Computed values

Task: estimate the r2SCAN result for Tc2ZnSr6O12 in C2/m, no. 12.
Answer: mean Bader basin volume V_Bader of Sr 16.5 Å^3, mean Bader basin volume V_Bader of Zn 8.1 Å^3, mean Bader basin volume V_Bader of Tc 9.3 Å^3 and mean Bader basin volume V_Bader of O 13.8 Å^3

Task: estimate the r2SCAN result for ZnPd9Sc2 in P4/mmm, no. 123.
Answer: mean Bader basin volume V_Bader of Sc 9.8 Å^3, mean Bader basin volume V_Bader of Pd 17.0 Å^3 and mean Bader basin volume V_Bader of Zn 11.5 Å^3

Task: estimate the r2SCAN result for PdCaSr2Ba in P4/mmm, no. 123.
Answer: mean Bader basin volume V_Bader of Ba 53.9 Å^3, mean Bader basin volume V_Bader of Sr 31.7 Å^3, mean Bader basin volume V_Bader of Ca 31.1 Å^3 and mean Bader basin volume V_Bader of Pd 69.2 Å^3

Task: estimate the r2SCAN result for RhScO3 in P21/c, no. 14.
Answer: mean Bader basin volume V_Bader of Sc 8.4 Å^3, mean Bader basin volume V_Bader of Rh 11.9 Å^3 and mean Bader basin volume V_Bader of O 10.7 Å^3

Task: estimate the r2SCAN result for In3Sn3Bi in P-1.
Answer: mean Bader basin volume V_Bader of In 26.4 Å^3, mean Bader basin volume V_Bader of Sn 28.6 Å^3 and mean Bader basin volume V_Bader of Bi 31.6 Å^3

Q: What does r2SCAN give for LuPd5As in P4/mmm?
A: The mean Bader basin volume V_Bader of Lu is 12.8 Å^3, the mean Bader basin volume V_Bader of Pd is 17.7 Å^3 and the mean Bader basin volume V_Bader of As is 14.6 Å^3.

Q: What does r2SCAN give for Zn3Y2 in Cmcm, no. 63?
A: The mean Bader basin volume V_Bader of Y is 17.9 Å^3 and the mean Bader basin volume V_Bader of Zn is 23.8 Å^3.

Q: What does r2SCAN+U give for Sr3MnSn2O9 in P-3m1?
A: The mean Bader basin volume V_Bader of Sr is 16.0 Å^3, the mean Bader basin volume V_Bader of Mn is 6.6 Å^3, the mean Bader basin volume V_Bader of Sn is 9.1 Å^3 and the mean Bader basin volume V_Bader of O is 12.8 Å^3.

Task: estimate the r2SCAN+rVV10 result for C5H16N2O11S2U in P-1, no. 2.
Answer: mean Bader basin volume V_Bader of N 9.3 Å^3, mean Bader basin volume V_Bader of H 4.4 Å^3, mean Bader basin volume V_Bader of U 14.4 Å^3, mean Bader basin volume V_Bader of C 8.0 Å^3, mean Bader basin volume V_Bader of O 15.6 Å^3 and mean Bader basin volume V_Bader of S 3.4 Å^3

Task: estimate the r2SCAN result for BaCrO4 in Pnma.
Answer: mean Bader basin volume V_Bader of Ba 23.5 Å^3, mean Bader basin volume V_Bader of Cr 7.0 Å^3 and mean Bader basin volume V_Bader of O 15.5 Å^3

Q: What does r2SCAN give for BiOsSe in P21/c?
A: The mean Bader basin volume V_Bader of Bi is 24.1 Å^3, the mean Bader basin volume V_Bader of Os is 19.0 Å^3 and the mean Bader basin volume V_Bader of Se is 21.0 Å^3.

Task: estimate the r2SCAN result for Al2NiY in Cmcm, no. 63.
Answer: mean Bader basin volume V_Bader of Y 16.1 Å^3, mean Bader basin volume V_Bader of Ni 27.1 Å^3 and mean Bader basin volume V_Bader of Al 13.8 Å^3

Task: estimate the r2SCAN result for delta-Eu2Si2O7 in Pnma, no. 62.
Answer: mean Bader basin volume V_Bader of Eu 15.2 Å^3, mean Bader basin volume V_Bader of Si 2.8 Å^3 and mean Bader basin volume V_Bader of O 16.0 Å^3

Q: What does r2SCAN give for BiCaO3 in C2/c, no. 15?
A: The mean Bader basin volume V_Bader of Ca is 12.4 Å^3, the mean Bader basin volume V_Bader of Bi is 15.4 Å^3 and the mean Bader basin volume V_Bader of O is 15.0 Å^3.

Q: What does r2SCAN give for Nb in P63/mmc, no. 194?
A: The mean Bader basin volume V_Bader of Nb is 18.7 Å^3.

Q: What does r2SCAN give for Sc3CSb in Cmcm, no. 63?
A: The mean Bader basin volume V_Bader of Sc is 12.5 Å^3, the mean Bader basin volume V_Bader of C is 19.0 Å^3 and the mean Bader basin volume V_Bader of Sb is 37.6 Å^3.